First-principles data

formula  space group  system  method  remark  result
U2Co2Sn  P4/mbm  -  LDA  -  electronic DOS in a window of about ±0.2 eV centered on the Fermi energy 1.989 states/eV per atom; degree of spin polarisation around E_F 43.94 %; largest atomic spin magnetic moment 0.606 μB
SrCaInN  Cmcm  -  r2SCAN  -  electronic DOS in a window of about ±0.2 eV centered on the Fermi energy 0.297 states/eV per atom
Pd2AgSn2  P-3m1  (10-10) slab, 11.8 Å film  LDA  -  electronic DOS in a window of about ±0.2 eV centered on the Fermi energy 0.396 states/eV per atom
CaLa2Ru  C2/m  (100) surface, 18.8 Å film  r2SCAN+SOC  -  electronic DOS in a window of about ±0.2 eV centered on the Fermi energy 0.743 states/eV per atom
HfZrCTe  P-3m1  (11-20) slab, 3.5 Å film  PBEsol  -  electronic DOS in a window of about ±0.2 eV centered on the Fermi energy 0.790 states/eV per atom
PdCo2NiGe2  P3m1  (11-20) slab, 8.0 Å film  PBEsol  -  electronic DOS in a window of about ±0.2 eV centered on the Fermi energy 0.882 states/eV per atom; degree of spin polarisation around E_F -33.29 %; largest atomic spin magnetic moment 1.172 μB
PdAuCuSn2  P3m1  (11-20) surface, 4.4 Å film  AM05  doubtful  electronic DOS in a window of about ±0.2 eV centered on the Fermi energy 0.464 states/eV per atom
YScAg4  Cmmm  (100) slab, 10.2 Å film  PBEsol  -  electronic DOS in a window of about ±0.2 eV centered on the Fermi energy 0.604 states/eV per atom